Computed values

thermal ALD of CuAl2 on Al/Cu-terminated θ-CuAl2(101) from Cu(hfac)2, then Al(N(CH3)2)3, then H2, doses: 10 Pa for 2 s then 100 Pa for 10 s then 100 Pa for 10 s, with 5 s purges, hfac: hexafluoroacetylacetonate / a mean-field microkinetic model on rev-vdW-DF2 (worse than guessing on published processes) (remark: this model missed its lab check; the precursor already loosens a ligand as it lands; the model has no sink for the precursor's carbon, so any that stays limits growth; saturation is unsure, as dense layers rebuild the surface; no growth of CuAl2, with solid C favoured; that may be false, as this functional puts deposition too far uphill; the co-reactant alone keeps depositing its own metal; not yet steady) / net GPC (Al, 300 °C) 0.075 atoms/nm² / net GPC (Cu, 300 °C) 0.053 atoms/nm²